Pb2CdS2Se (space group I4/mmm) by PET-MAD-S 1.6 (machine-learned potential) (remark: without LO-TO splitting) -> highest phonon wavenumber at q = 0 (without LO–TO splitting) 199 cm-1